| formula | symmetry | system | theory | energy of substitution [eV] |
|---|---|---|---|---|
| Hf6IrSb2 | P31m | Bi substituting for Sb, 1 in 6 | HSE06 | 1.05 |
| Mg₃Rh₃Bi | R3̄m | Au_Bi center, 1 in 4 | PET-MAD-S 1.6 (machine-learned potential) | 0.13 |